Simulation summary

compound	symmetry	case	functional	remark	result	experimental value
TiO2	P6222	-	DFT-PBEsol	doubtful	hole mass (harmonic mean over directions) 1.679 m_e	TiO2 (anatase, I41/amd): hole mass = 0.8 m_e (298 K)
Pd5AgZn4	P4/mmm	(110) surface, 8.2 Å film	hybrid DFT (HSE06)	doubtful	density of states within about 0.2 eV of the Fermi level 0.230 states/eV per atom	-
MgGeP2	I-42d	Pt substituting for Mg, 1 in 8	r2SCAN-L	-	substitution energy 1.38 eV	-
Rb4Sn2Te9I	No. 8	middle pair	hybrid DFT (HSE06)	-	calculated widest gap near the Fermi level 0.801 eV; calculated gap between filled and empty levels 0.801 eV	-
alpha-quartz SiO2(0001) slab	-	9.1 Å film	r2SCAN+rVV10	-	ionization potential 8.70 eV	SiO2 (amorphous): ionisation energy = 9.4 eV
NbWB(100) slab	No. 63	4.9 Å film	DFT (r2SCAN)	-	mean distance to the nearest neighbour 2.190 Å; distance between the film's outermost nuclei 3.153 Å; shortest distance between two atoms 1.790 Å	-
CrMn3Te8	No. 166	-	HSE03	-	calculated band gap 0.00 eV	-
Nb2Au(100) slab	No. 129	10.1 Å film	hybrid DFT (HSE06)	-	work function 3.69 eV	-
ordered SrSe0.8Te0.2	No. 87	-	MACE-MPA-0 (machine-learned potential)	-	volume 32.5 Å³ per atom	-
Cd2Zn2S3Se	No. 3	-	hybrid DFT (HSE06)	-	calculated widest gap near the Fermi level 2.322 eV; calculated gap between filled and empty levels 2.322 eV	-
ZrVSi2O7	No. 5	neutral O vacancy defect (site 2 of 4), 33-atom cell	DFT-PBEsol	-	calculated widest gap near the Fermi level 0.375 eV; calculated gap between filled and empty levels 0.375 eV	-
ZrAg4	-	(001) thin film, about 14 Å thick ({110} on the underlying cubic axes)	DFT-PBEsol	-	density of states within about 0.2 eV of the Fermi level 0.467 states/eV per atom	-
wolframite-type GaTaO4(010) slab	-	16.7 Å film	HISS+SOC	-	ionization potential 9.46 eV	-
layered LiMoO2	No. 166	neutral Li antisite on the Mo site, 28-atom cell, from the pure elements	r2SCAN+SOC	-	formation energy -3.25 eV	-
MgZrPtAg	F-43m	(110) surface, 9.3 Å film	r2SCAN+SOC	-	density of states within about 0.2 eV of the Fermi level 0.601 states/eV per atom	-
Zn3STe2	No. 21	neutral Te antisite on the Zn site (next to 2 S and 2 Te), 24-atom cell, from the pure elements	N12	doubtful: it includes the strain energy of another functional's geometry	formation energy 1.67 eV	-
Sn4Ge4Se7S5	No. 1	-	DFT (LDA)	doubtful: it includes the strain energy of another functional's geometry	formation energy -0.38 eV per atom	-
La5RuSn2	-	(010) film, about 12 Å thick (on the ordered crystal's own axes)	hybrid DFT (HSE06)	-	work function 2.82 eV	-
MgLa2Sn9	No. 123	neutral Sn vacancy defect (site 2 of 4), 24-atom cell	optB86b-vdW	-	density of states within about 0.4 eV of the Fermi level 0.563 states/eV per atom	-
ZnCo5Al3Si6	C2/m	close pair	DFT-PBEsol	doubtful	interaction energy of the pair (negative for attraction) 0.906 eV	-
Pb2Sn2SSe3	R-3m	neutral S-on-Se antisite (next to 3 Pb and 3 Sn), 32-atom cell	B3LYP	doubtful: the cells may differ in a second way, such as a distortion that only some of them made, so their differences needn't come from the stated change	calculated widest gap near the Fermi level 0.772 eV; calculated gap between filled and empty levels 0.772 eV	-
MoSi2-type Au2Al(100) slab	No. 139	6.7 Å film	hybrid DFT (HSE06)	-	density of states within about 0.2 eV of the Fermi level 0.302 states/eV per atom	-
In6TeS2Se3	No. 8	-	rVV10	doubtful: the gap is so narrow that the bands may be crossed or inverted	calculated band gap 0.05 eV	-
ordered WS1.5Se0.5	No. 44	neutral interstitial O atom, 24-atom cell, from the pure elements	r2SCAN+rVV10	-	formation energy -0.14 eV	-
Mg4Sc5Au	No. 123	neutral Sc vacancy defect (site 1 of 3), 40-atom cell	hybrid DFT (HSE06)	-	density of states within about 0.4 eV of the Fermi level 0.692 states/eV per atom	-
NiAsO4(110) slab	No. 109	13.2 Å film	GAM	-	ionization potential 7.20 eV	-
Hf3TiS4Se4	No. 164	Cl substitutional on S (site 2 of 2), 1 in 12	HSE06+D3(BJ)	-	calculated widest gap near the Fermi level 0.392 eV; calculated gap between filled and empty levels 0.000 eV	-
Ag4GaSn	C2/m	neutral B interstitial, 24-atom cell	DFT-PBEsol	-	density of states within about 0.4 eV of the Fermi level 0.289 states/eV per atom	-
ordered Sc0.75Al0.25N	No. 215	-	DFT (r2SCAN)	-	bulk modulus 160 GPa	-
CdCoC2O6	R-3	neutral F interstitial, 40-atom cell	DFT-PBEsol	-	net spin moment of the cell 9 μB; largest spin moment on one atom 2.567 μB	-
TaWMo(100) slab	No. 42	7.9 Å film	DFT (r2SCAN)	-	surface energy 3.71 J/m²	-
ordered Mg2.5Zn0.5N2	No. 59	Si substitutional on N (6-fold site), 1 in 16	DFT (r2SCAN)	-	lattice constant a 6.890 Å; lattice constant b 7.061 Å; lattice constant c 5.215 Å; mean distance from the doped site to its 6 nearest neighbours 2.524 Å; change in volume per atom 4.478 %	-